{"formula": "amorphous oxide of Ga and Zn in the atomic ratio 2:1", "case": "O atom (bonded to 1 Ga and 2 Zn; 3.29 Å from the defect) at interstitial H (charge -1; as a hydroxyl; nearest metals Ga at 2.4 Å, Zn at 2.6 Å, Zn at 2.7 Å, Zn at 3.1 Å and Ga at 3.2 Å)", "xc": "LAK on r²SCAN geometries", "remark": "such values missed their lab check; a learned potential made the glass; metals trap two of the electrons", "NQCC C_Q for ¹⁷O [MHz]": 4.65}
{"formula": "α-Al₂O₃", "sg": "No. 167", "case": "iron interstitial, lowest-energy configuration for each charge state", "xc": "DD-r²SCAN", "remark": "the supercell may bias an open shell's anisotropy; not checked against measurements", "change in formation energy per unit tensile biaxial strain in the (001) plane for charge state +1 with the Fermi level at the valence band maximum [meV/%]": -135, "dE_f/dε (uniaxial stress ∥ [100], tensile ε > 0, q = +1, EF = E_VBM) [meV/%]": -48}
{"formula": "α-cristobalite SiO₂(101) with a single-silanol density of 4.9 nm⁻²", "case": "band of the O-H stretch of weakly hydrogen-bonded OH bonded to Si (mixed with the O-H stretch of hydrogen-bonded OH bonded to Hf; one mode per cell) at the reacting site after the step O-HfBr3* + H2O → O-HfBr2(OH)* + HBr (earlier: HfBr4 binds at O-H and loses Br as HBr), cell covering 1.6 square nanometres", "xc": "rev-vdW-DF2", "remark": "the product may have lower forms", "mean internuclear distance r of the bonds taking part in the stretch [Å]": 0.983}
{"formula": "substitutional defect Co_Zr in an unsupported 1T-ZrS₂ sheet one monolayer thick", "xc": "HSE06", "remark": "a charge is only barely stable", "highest thermodynamically stable charge state [e]": 1, "smallest stable q (signed) [e]": -2}
{"formula": "otherwise H-terminated Si(110)", "case": "reaction Si2H6(g) → Si2H5* + H* (dissociative adsorption) at two top atoms that face each other across a trough (bare Si and bare Si), cell cross-section 1.25 nm² parallel to the surface", "xc": "transition-state theory on HSE06-D3(BJ)//r²SCAN+rVV10", "remark": "r2SCAN+rVV10 missed its lab check on barriers; a barrierless path may exist", "log10 of the rate in s⁻¹ per unoccupied site for gas-phase reactant at 1 Torr crossing the barrier at 600 °C": 4.5, "log10 of the rate in s⁻¹ per unoccupied site for gas-phase reactant at 1 Torr crossing the barrier at 800 °C": 4.2, "log10 of the rate in s⁻¹ per unoccupied site for gas-phase reactant at 1 Torr crossing the barrier at 1000 °C": 4.1, "common logarithm of the rate constant in s⁻¹ for the adsorbed reactant to cross the barrier at 400 °C": 11.3, "common logarithm of the rate constant in s⁻¹ for the adsorbed reactant to cross the barrier at 600 °C": 11.4, "common logarithm of the rate constant in s⁻¹ for the adsorbed reactant to cross the barrier at 800 °C": 11.4}
{"formula": "bare Cu(111)", "case": "O atom (in C4H10AlO; bonded to C and Al, and to Cu of the surface) of the adsorbed product of the step AlMe2(OiPr) → AlMe(OiPr)* + Me*, coverage 1.14 per nm²", "xc": "r²SCAN ΔSCF on r²SCAN+rVV10 geometries", "remark": "its lab check passed, but had no case like this; the product may have lower forms", "EB(O 1s) (EF = 0, calibrated to one experimental line) [eV]": 531.05}
{"formula": "[Fe(C₂O₄)₂(H₂O)₂]2- (solvent: water)", "case": "octahedral, quintet, ligand bound by 4 carboxyl O; ligand, in any protonation state: oxalate", "xc": "B3LYP-D4/C-PCM with 12 explicit outer waters", "Fe–O(ligand carboxyl) bond distance (mean) [Å]": 2.137, "mean Fe–O(H2O) bond length [Å]": 2.188, "number of solute–outer water hydrogen bonds with the solute as donor": 4, "H-bond count with outer waters (solute as acceptor)": 10}
{"formula": "Al(N(CH3)2)2Cp adsorbed on Al/Cu-terminated θ-CuAl2(101)", "xc": "optB88-vdW//rev-vdW-DF2", "remark": "the same calculation in rev-vdW-DF2 missed its lab check on binding energies; the surface itself rearranges", "Gibbs adsorption energy within the harmonic approximation at 200 °C and 10 Pa [eV]": -0.74, "Gibbs adsorption energy within the harmonic approximation at 300 °C and 10 Pa [eV]": -0.40, "Gibbs adsorption energy within the harmonic approximation at 400 °C and 10 Pa [eV]": -0.07}
{"formula": "rhombohedral perovskite AlLaO₃", "case": "manganese replacing aluminum, spin magnetic moments of 3 and 4 μB in charge states +1 and 0, respectively", "xc": "DD-r²SCAN", "remark": "the carrier changes its orbital on the way; such barriers missed their lab check, and real ones can be far lower", "Marcus activation energy for electron capture by the defect in charge state +1 [eV]": 0.66, "classical activation energy for hole capture at charge 0, from the CC diagram [eV]": 0.53, "Marcus-theory energy barrier to hole capture, initial charge 0 [eV]": 0.37}
{"formula": "H₂PO₄⁻ pathway for Si–N cleavage of the SiO_xN_y model cluster Si(OSiH₃)₂(NH₂)-NHSiH₃ in water", "case": "3 extra explicit H2O, [etchant] = 1 M, associative pathway", "xc": "ωB97M-V/SMD//B3LYP-D4", "remark": "this method missed its lab check; no saddle was found, so a constrained structure stands in for it", "ΔG‡(TS1) vs. separated reactants (Si–O formation, 25 °C) [kJ mol⁻¹]": 40.5}
{"formula": "a-Si₂N₂O slab carrying 1.7 NH₂, 3.4 OH and 3.4 NH per nm² of surface", "case": "etch step (*NH)2(*O)SiF + HF(g) + H2O(g) → (*NH)(*O)SiF2 + *NH2 + H2O(g) (HF breaking the Si-N back bond, with H2O as the proton's relay), on the Si atom starting with Si–F (1.59 Å), Si–O (1.64 Å) and Si–N (1.69, 1.71 Å) bonds, rupture of the 1.71 Å bond, 1.18 nm² per cell", "xc": "HSE06-D3(BJ)//r²SCAN+rVV10", "remark": "not checked against measurements; a proton is already shared or passed in the adsorbed state; one patch of a glass that a learned potential made; one site of one small amorphous model; the surface is metastable, as it has a lower form", "co-adsorption energy of the two reactant molecules (negative if bound) [eV]": -1.49}
{"formula": "cubic diamond (C)", "case": "magnesium substitutional paired with a hydrogen interstitial, charge +1, spin 1, about C3v symmetry, nucleus: C with 4 C at 1.47 to 1.56 Å, 1.47 Å from the atom with the most spin, mean of 6 alike", "xc": "r²SCAN on HSE06 geometries", "Voronoi spin population of the atom [electrons]": 0.009}
{"formula": "Ni₂Si", "sg": "No. 62", "case": "Pd dissolved, element-rich limits at μi = μi(pure element) or where a vacancy formation energy reaches zero, other compounds neglected", "xc": "optB86b-vdW on r²SCAN geometries", "remark": "not checked against measurements; this route is in doubt", "equilibrium activation energy for diffusion by the interstitial mechanism, relative to its most stable site (Ni-rich limit) [eV]": 4.07, "equilibrium activation energy for diffusion by the interstitial mechanism, relative to its most stable site (Si-rich limit) [eV]": 4.85}
{"formula": "diffusion of the interstitial O along the coincidence interface of Al3Sc(111) with Si-terminated 3C-SiC(111)", "case": "matched at 4:13 surface cells, rotated by 13.9°, SiC strained by 4.1% and 4.1%", "xc": "r²SCAN", "remark": "this method missed its lab check; an idealized interface", "energy of the defect at the boundary minus that of the same defect in bulk Al₃Sc [eV]": -1.56}
{"formula": "gas-phase reaction MoO₂F₂ + (CH₃)₃CNH₂ → MoO₂((CH₃)₃CNH)F + HF", "xc": "transition-state theory with Eckart tunneling on PBE0-D3(BJ)//ωB97X-D3(BJ)", "remark": "the same calculation in ωB97M-V missed its lab check on rates", "log10 of the high-pressure-limit rate constant (cm³ molecule⁻¹ s⁻¹) at 100 °C": -17.5, "log10 of the high-pressure-limit rate constant (cm³ molecule⁻¹ s⁻¹) at 200 °C": -17.1, "log10 of the high-pressure-limit rate constant (cm³ molecule⁻¹ s⁻¹) at 300 °C": -16.7, "log10 of the high-pressure-limit rate constant (cm³ molecule⁻¹ s⁻¹) at 400 °C": -16.5}
{"formula": "one In atom on free-standing pristine monolayer h-BN, at 4% biaxial tension", "xc": "rev-vdW-DF2 on r²SCAN+rVV10 geometries", "remark": "the same calculation in r2SCAN+rVV10 missed its lab check", "Eb at the lowest-energy site, relative to the free atom (positive = bound) [eV]": 0.33, "ETS (through-sheet penetration, free atom = 0) [eV]": 7.71}